Within r2SCAN on r2SCAN+rVV10 geometries, one H2O molecule in hydrogenated amorphous silicon carbonitride (SiCN:H) with 39% H (modelled as Si36N22C28H54) (at one cell's bottleneck, centred 2.03 Å from the nearest atom of the undisturbed glass, closest contact H to H 1.46 Å) (remark: not checked against measurements; the glass is a bond-switching model; for the intact gas, which may also react with the glass) is found to have an E_a for permeation (highest transition state on the easiest route through the glass vs. the free gas) of -0.02 eV and a diffusion energy barrier ΔE_diff (top of the easiest pathway through the glass, with the lowest-energy site as zero) of 0.39 eV.

One NH3 molecule in normal-density amorphous SiO2 generated by bond switching (at one cell's bottleneck, in a ring of 7 Si and 7 O atoms, centred 2.23 Å from the nearest atom of the undisturbed glass, closest contact H to O 1.87 Å) was studied in rev-vdW-DF2 on r2SCAN+rVV10 geometries (remark: not checked against measurements; the glass is a bond-switching model; a lower path may be missing), where its E_a for permeation (highest transition state on the easiest route through the glass vs. the free gas) equals 0.52 eV and its diffusion energy barrier ΔE_diff (top of the easiest pathway through the glass, with the lowest-energy site as zero) equals 1.12 eV.

One H2 molecule in amorphous hydrogenated silicon nitride (SiN:H) with 20 atomic percent hydrogen (simulation cell Si44N62H26) (at one cell's bottleneck, in a ring of 6 Si and 6 N atoms, centred 1.23 Å from the nearest atom of the undisturbed glass, closest contact H to H 1.65 Å) was studied in r2SCAN+rVV10 (remark: not checked against measurements; the glass is a bond-switching model), where its E_a for permeation (highest transition state on the easiest route through the glass vs. the free gas) equals 1.55 eV, its diffusion energy barrier ΔE_diff (top of the easiest pathway through the glass, with the lowest-energy site as zero) equals 1.71 eV and its zero-point vibrational energy correction to the permeation barrier height equals 0.17 eV.

One Xe atom in amorphous SiO2 with one OH group per six Si atoms (Si36O75H6 model) (at one cell's bottleneck, in a ring of 12 Si and 12 O atoms, centred 2.36 Å from the nearest atom of the undisturbed glass, closest contact Xe to O 2.89 Å) was studied in r2SCAN+rVV10 (remark: not checked against measurements; the glass is a bond-switching model), where its E_a for permeation (highest transition state on the easiest route through the glass vs. the free gas) equals 1.18 eV, its diffusion energy barrier ΔE_diff (top of the easiest pathway through the glass, with the lowest-energy site as zero) equals 1.61 eV and its zero-point vibrational energy correction to the permeation barrier height equals 0.01 eV.

One Kr atom in hydrogenated a-SiCN containing 21 atom % H (Si46N32C26H28 supercell) (at one cell's bottleneck, in a ring of 6 Si, 3 C and 3 N atoms, centred 0.7 Å from the nearest atom of the undisturbed glass, closest contact Kr to H 2.34 Å) was studied in PBE0-D3(BJ) on r2SCAN+rVV10 geometries (remark: not checked against measurements; the glass is a bond-switching model; bonds of the glass change), where its E_a for permeation (highest transition state on the easiest route through the glass vs. the free gas) equals 4.90 eV.

Within PBE0-D3(BJ) on r2SCAN+rVV10 geometries, one H2 molecule in amorphous Si40C44H60 (SiC:H, [H] = 42 at.%) (at one cell's bottleneck, in a ring of 11 Si and 11 C atoms, centred 1.59 Å from the nearest atom of the undisturbed glass, closest contact H to H 1.66 Å) (remark: not checked against measurements; the glass is a bond-switching model) is found to have an E_a for permeation (highest transition state on the easiest route through the glass vs. the free gas) of 0.62 eV and a diffusion energy barrier ΔE_diff (top of the easiest pathway through the glass, with the lowest-energy site as zero) of 0.76 eV.

Within PBE0-D3(BJ) on r2SCAN+rVV10 geometries, one NH3 molecule in vitreous Si4O5N2 (remark: not checked against measurements; a learned potential made the glass; in some cells a lower path may be missing, or one of the path's saddles is unconfirmed, so the barrier may be too low) is found to have an overall permeation barrier along the optimal minimum-energy path (MEP) through the glass, referenced to the isolated gas species (5-cell median) of 0.94 eV and a median diffusion barrier over 5 cells (highest point on the lowest-barrier path through the glass, relative to the lowest-energy site) of 2.03 eV.

Within PBE0-D3(BJ) on r2SCAN+rVV10 geometries, one NH3 molecule in porous organosilicate glass (SiCOH) with a CH3:Si ratio of 2:3 (Si27C18O45H54 model) (at one cell's bottleneck, centred 2.65 Å from the nearest atom of the undisturbed glass, closest contact N to H 2.60 Å) (remark: not checked against measurements; the glass is a bond-switching model) is found to have an E_a for permeation (highest transition state on the easiest route through the glass vs. the free gas) of -0.23 eV and a diffusion energy barrier ΔE_diff (top of the easiest pathway through the glass, with the lowest-energy site as zero) of 0.13 eV.

One NO molecule in amorphous silicon oxycarbide with 9% C and no H (modelled as Si42C10O64) was studied in rev-vdW-DF2 on r2SCAN+rVV10 geometries (remark: not checked against measurements; the glass is a bond-switching model; the search can miss sites where the gas takes an electron or reacts; in some cells what the saddle joins is unconfirmed, or the top is approximate, as no saddle converged, or the barrier is only a lower bound for its path), where its overall permeation barrier along the optimal minimum-energy path (MEP) through the glass, referenced to the isolated gas species (5-cell median) equals 0.44 eV and its median diffusion barrier over 5 cells (highest point on the lowest-barrier path through the glass, relative to the lowest-energy site) equals 0.79 eV.